DFT results

HSE run on monoclinic CaIrO₄ in C2/c finished: largest spin moment on one atom = 0.448 μB